According to r2SCAN+SOC, Ag2ZnSiS2Se2 (Fmm2) has a formation energy of -0.51 eV/atom.

At the SevenNet-l3i5 (machine-learned potential) level, CsTlK2I4 (P2/m) shows a formation energy of -1.40 eV/atom.

According to vdW-DF2, Zr2N2Se (P-3m1) has a formation energy of -1.88 eV/atom.

According to r²SCAN, ReB3 (R-3m) has a formation energy of -0.12 eV/atom.

At the GGA-PBEsol level, KCu4P3 (R-3m) shows a formation energy of -0.14 eV/atom.

At the GGA-PBEsol level, ordered In0.25Ga0.75P0.75Sb0.25 (Pm) shows a formation energy of -0.21 eV/atom.

According to LDA, TiRuAu2 (P4/mmm) has a formation energy of -0.31 eV/atom.

According to r²SCAN, CaYZn4 (Immm) has a formation energy of -0.37 eV/atom.